First-principles data

| Formula | Symmetry | Method | Remark | Net moment [μB/atom] |
|---|---|---|---|---|
| GdIn10GaGe6Te36 | P1 | r2SCAN+rVV10 | the magnetic order is undecided | 0.13 |
| titanium vanadium oxide Ti₃VO₆ | No. 7 | r2SCAN | - | 0.00 |
| dolomite CaMg(CO₃)₂ | No. 148 | r2SCAN | - | 0.00 |
| lanthanum beryllium silicide LaBe₁₂Si | No. 226 | r2SCAN | - | 0.00 |
| AcCo₂Al₉ intermetallic | No. 191 | r2SCAN | - | 0.00 |
| potassium lithium cerium oxide K₂Li₆CeO₆ | No. 148 | r2SCAN | - | 0.00 |
| Sr3NiCu2 | Cmcm | r2SCAN | - | 0.00 |
| cadmium beryllium telluride CdBe₄Te₅ | No. 4 | r2SCAN+rVV10 | - | 0.00 |
| Mg2CdZn2S5 | I-4m2 | r2SCAN | - | 0.00 |
| Na3AgO2 | Ibam | HSE06 | - | 0.00 |
| magnesium titanium nitride Mg₄Ti₇N₁₂ | No. 5 | r2SCAN | - | 0.00 |
| actinium niobium oxide AcNb₃O₉ | No. 33 | r2SCAN | - | 0.00 |
| indium niobium oxide In₅Nb₁₂O₃₂ | No. 10 | r2SCAN | - | 0.00 |
| NbNi₆Al intermetallic | No. 225 | r2SCAN | - | 0.00 |
| LiAgP₂S₆ | No. 12 | r2SCAN+rVV10 | - | 0.00 |
| NbV2Re6N6 | P63/mmc | r2SCAN | - | 0.00 |